Simulation summary

[RPBE//rev-vdW-DF2] HCO adsorbed on the Mo(110) surface with 2.3 preadsorbed Cp ligands per nm², supercell area of 1.75 nm² (remark: the same calculation in rev-vdW-DF2 missed its lab check on clean surfaces; the clean surface's cell may differ in width): adsorption energy difference from the bare surface (positive if weaker) = 0.31 eV
[rev-vdW-DF2] H2O on Ru(0001) in the presence of preadsorbed EtCp (1.9 ligands/nm²), supercell area of 1.59 nm² (remark: this method missed its lab check on clean surfaces; the clean surface's cell may differ in width): adsorption energy difference from the bare surface (positive if weaker) = 0.13 eV
[RPBE//rev-vdW-DF2] atomic H adsorbed on Ni/Si-terminated NiSi(111) precovered with 1.3 (Cp) per nm², supercell area of 1.54 nm² (remark: the same calculation in rev-vdW-DF2 missed its lab check on clean surfaces; the clean surface's cell may differ in width): adsorption energy difference from the bare surface (positive if weaker) = -0.09 eV
[RPBE//rev-vdW-DF2] Ir(CH2CHCH2)2 adsorbed on Ir(111) precovered with 3.7 CH3C per nm², 1.61 nm² cell (remark: the same calculation in rev-vdW-DF2 missed its lab check on clean surfaces; the clean surface's cell may differ in width): adsorption energy difference from the bare surface (positive if weaker) = 0.89 eV
[r2SCAN+rVV10//rev-vdW-DF2] chemisorbed H atom on cyclopentadienyl-modified Rh(211) (2.2 ligands/nm²), supercell area of 1.78 nm² (remark: the same calculation in rev-vdW-DF2 missed its lab check on clean surfaces; the slab's lower magnetic state isn't used; the clean surface's cell may differ in width): adsorption energy difference from the bare surface (positive if weaker) = 0.08 eV